First-principles data

cubic CaCd$_{3}$F$_{8}$ [Pm-3m]; DFT-r2SCAN; compression modulus: 108 GPa
cubic KNa$_{2}$Bi [Fm-3m]; DFT (LDA); compression modulus: 21 GPa